Simulation summary

Within DFT (PBEsol), AgF6NaV [F-43m] is found to have a largest local spin magnetic moment μ_spin of 0.781 μB.
Within DFT (PBEsol), CdPbSn2Te4 [Imma] is found to have a mean atomic volume of 30.4 A^3/atom.
Pb2STe [Fddd] (I-4m2 order) was studied in r2SCAN meta-GGA, where its mean atomic volume equals 31.0 A^3/atom.
Ge3Ir4Ti [I4/mmm] was studied in rev-vdW-DF2, where its mean atomic volume equals 15.0 A^3/atom.
Cu2La3 [I4/mmm] was studied in SevenNet-l3i5 (machine-learned potential) (remark: doubtful: it relaxed to a cell whose proportions differ from the given one's by over 8%), where its mean atomic volume equals 27.2 A^3/atom.
Ba2AuP [R3m] was studied in PET-OMat-S (machine-learned potential), where its mean atomic volume equals 38.0 A^3/atom.
C2Lu2N4O [C2/c] (with the lattice vectors of La2C2N4O) was studied in DFT (PBEsol), where its average electron effective mass equals 1.14 m_0.
Sn2BiNbO6 [R3] (+4.5% uniaxial strain along [11-20], other dimensions held) was studied in r2SCAN+rVV10, where its theoretical direct gap Eg,dir equals 2.667 eV.
Se2SnZn [P6_3mc] was studied in r2SCAN+rVV10, where its average electron effective mass equals 0.39 m_0.
Within rev-vdW-DF2, NbS2 [P-6m2] is found to have a mean atomic volume of 19.0 A^3/atom.
AgScSe2 [P3m1] was studied in HSE06 hybrid DFT, where its theoretical E_gap equals 2.01 eV.
Mg2SeTe [Cm] (P3m1 order) was studied in HSE06 hybrid DFT, where its theoretical E_gap equals 2.64 eV.